polar orthorhombic (Pca21) HfO2 with In on 12.5% of the cation sites and compensating vacancies on 3.12% of the O sites (no applied stress, one quasirandom Hf28In4O62 supercell, single-domain homogeneous reversal, Pbcm-mediated, O crossing from one side of the cation planes to the other) was studied in r²SCAN+rVV10 (remark: not checked against measurements), where its switching barrier equals 158.1 meV per formula unit, its energy of the reversed state relative to the start, with the dopants left in place equals 7.1 meV per formula unit and its spontaneous polarization (half the charge switched along c) equals 69.3 μC/cm².
single Ag atom on suspended graphene with one C vacancy and N substituted at all 3 rim sites was studied in RPBE on r²SCAN+rVV10 geometries (remark: not checked against measurements), where its barrier to pass through the sheet from where it lands equals 4.55 eV.
Within transition-state theory on optB88-vdW//r²SCAN+rVV10, the reaction Si-H* + MoO2Cl2 → Si-Cl* + MoHO2Cl at a full inhibitor layer of butylphosphonic acid (bound by BuPO3H2 + H* → PC4H10O3* + H2; 5.1 per nm²), less one molecule per cell, on Si(100)-(2×1), with one H on each dimer atom (1.18 nm² cell, gas at 10 Pa) (remark: not checked against measurements; from a constrained structure, not a true saddle; with estimated vibrations) is found to have a Arrhenius activation energy of the reaction from the adsorbed state (400 °C) of 1.65 eV, a log10 of the rate constant of the reaction from the adsorbed state in s⁻¹ (400 °C) of 0.9, a log10 of the reverse rate constant in s⁻¹ (400 °C) of 4.7 and a log10 of the reaction probability per collision (400 °C) of -10.0.
The He_i defect in zinc-blende Si0.5Ge0.5 (ordered phase of the alloy, lowest-energy point on the hopping path) was studied in hybrid DFT (HSE06) (remark: a rival form or path lies close; not checked against measurements), where its relaxation volume (charge 0) equals 4.2 Å³.
Within ωB97M-V//ωB97X-D3(BJ), gaseous RhH(PF3) (name: hydrido(trifluorophosphine)rhodium) is found to have a change in the cation's energy on relaxing from the neutral's geometry of -0.34 eV and a change in the anion's energy on relaxing from the neutral's geometry of -0.80 eV.
The reaction O-SiH3* + NH2 → O-SiH2* + NH3 (hydrogen abstraction by a radical; following O-H* + SiH3(NiPr2) → O-SiH3* + HNiPr2; the grafted Si is bonded to one O of the surface) on low-cristobalite SiO2(101) carrying 4.9 single (Q³) SiOH groups per 100 Å² (A_cell = 1.63 nm²) was studied in r²SCAN+rVV10, where its highest occupied level of the slab (before the step, relative to vacuum) equals -8.12 eV, its lowest unoccupied level of the slab (before the step, relative to vacuum) equals -1.52 eV and its change in the cell's outward dipole (at the transition state, from the surface before the step) equals 0.32 e Å.
Within DFT (PBEsol), interstitial Na (Na_i) diffusion in ordered Hf0.5Zr0.5O2 [#7] (an ordered alloy, path: the lowest for long-range travel along one line, charge +1) (remark: not checked against measurements) is found to have a migration barrier of 2.11 eV.
The Mn_Hf defect in m-hafnium(IV) oxide (charge -2, spin 5/2, about C1 symmetry, nucleus: Hf with 7 O at 1.96 to 2.28 Å, 3.83 Å from the atom with the most spin) was studied in hybrid DFT (HSE06) (remark: hardly checked against measurements for such a metal; the isotropic part lacks core polarization), where its isotropic ¹⁷⁷Hf hyperfine coupling a equals 2.16 MHz and its axial ¹⁷⁷Hf hyperfine coupling b (A∥ = a + 2b) equals 0.11 MHz.
a free pair of neutral xenon and tantalum atoms (lowest potential curve found, separated-atom asymptote set to zero) was studied in scalar-relativistic LDA (remark: not checked against measurements), where its interaction energy (0.9 Å apart) equals 480.3 eV, its interaction energy (1 Å apart) equals 309.3 eV and its interaction energy (1.1 Å apart) equals 203.0 eV.
Within B3LYP-D4/C-PCM with no outer waters, [Ti(OH)3(H2O)3]+ (solvent: water) (singlet state, distorted octahedral geometry) is found to have a O-H bond length of the most positive H of 0.971 Å, a zero-point energy of 292.2 kJ/mol and a coordination number of Ti of 6.
the gas-phase release of a singly charged fluorine cation from HfOF⁺ to form HfO was studied in ωB97M-V//ωB97X-D3(BJ) (remark: not checked against measurements), where its dissociation energy at 0 K equals 15.39 eV.
The Se_O defect in rutile titanium(IV) oxide [#136] was studied in hybrid DFT (HSE06) (remark: an unsure finite-size correction; the host's gap is unsure), where its transition level above valence band (+6/+4) equals 2.28 eV and its transition level below conduction band (+6/+4) equals 1.13 eV.
SiH3(NMe2) adsorbed on Ge(100)-(2×1), with one OH and one H on each dimer, and every OH on the same side of the row (not dissociated, surface concentration 0.78E14 cm-2) was studied in r²SCAN+rVV10 (remark: not checked against measurements; at best metastable, as a reacted form is lower in r2SCAN+rVV10), where its adsorption energy (negative if bound) equals -0.65 eV.
gaseous La(OMe) (name: methoxolanthanum) was studied in ωB97M-V//ωB97X-D3(BJ) (remark: not a one-electron transition, so may not be a spectrum's first strong band), where its La 6s share of the orbital emptied by vertical ionization equals 88 %, its La 5d share of the orbital emptied by vertical ionization equals 9 % and its root-mean-square radius of the orbital emptied by vertical ionization equals 2.5 Å.
wurtzite-type AlN doped with hafnium on 4.17% of the cation sites and carbon on 4.17% of the anion sites (zero external stress, random alloy modelled by one Al46Hf2C2N46 SQS) was studied in r²SCAN+rVV10, where its mean Born effective charge of C (perpendicular to c) equals -2.43 e and its mean Born effective charge of C (along c) equals -3.26 e.
The reaction Si-O + H2O → Si-OH + H-O of one molecule with one Si-O bond in amorphous SiOCN with 11% H (modelled as Si40O40N18C10H14) (at one 1.66 Å bond picked as typical, with the attacked Si bonded to 2 O, 1 N and 1 C, and the leaving O to 2 Si at an angle of 120° to the bond) was studied in r²SCAN+rVV10 (remark: the glass is a bond-switching model), where its zero-point correction to the energy of the molecule beside the bond before it reacts (relative to the free gas and the empty glass) equals 0.08 eV.